DFT results

## 4H-SiC(1$\bar{1}$00) with an overlayer of SiO$_{2}$, C atom (bonded to 1 O at 1.52 Å and 3 Si at 1.89 to 1.93 Å; 2.1 Å from the defect's centre; 0.3 Å into the 4H-SiC from the interface) at interstitial H (charge +1; 1.3 Å into the amorphous SiO2 from the interface) in a stack
PBEsol ΔSCF on HSE06 geometries results
remark: atoms' shifts narrowly missed their lab check; one small model of the interface
core-level C 1s binding-energy shift (relative to the mean line inside the 4H-SiC without the defect): 2.63 eV
initial-state part of the C 1s shift (relative to the mean line inside the 4H-SiC without the defect): 2.30 eV
final-state (screening) part of the C 1s shift (relative to the mean line inside the 4H-SiC without the defect): 0.33 eV

## shorted MIM structure with ruthenium-terminated RuAl(001) plates and a (001)-oriented P4mm PbTiO$_{3}$ insulator, 16 cation planes thick, ending in TiO2 below and PbO above, CsCl-type RuAl strained to fit the film, abrupt single-domain model
PBEsol on r2SCAN+rVV10 geometries results
remark: not checked against measurements; the electrode is strained by up to 8.0%; carriers spilled into the film in r2SCAN+rVV10, so barriers and fields reflect a pinned band edge, not the interface
difference between the polarities in the two interfaces' mean electron barrier (polarized up minus down): 0.47 eV